DFT results

orthorhombic CoNi5Zn6 (space group Cmmm, no. 65), (010) slab, 17.4 Å film / PET-OMat-S (machine-learned potential) / surface energy σ: 1.52 J m-2
orthorhombic Nb2Pt3 (space group Immm, no. 71), (001) slab, 14.2 Å film / r2SCAN+SOC (remark: doubtful: it includes the strain energy of another functional's geometry) / surface energy σ: 2.60 J m-2
monoclinic Al2Pd5 (space group C2/c, no. 15), (001) slab, 10.7 Å film / r2SCAN+SOC / mean density of states in a window of roughly ±0.2 eV centred on EF: 0.408 states/eV per atom
tetragonal Cl6CrCs2Pb (space group I4/m, no. 87) / AM05 / mean density of states in a window of roughly ±0.4 eV centred on EF: 0.204 states/eV per atom / DOS spin polarization near EF: 100 % / largest atomic spin magnetic moment: 3.520 μB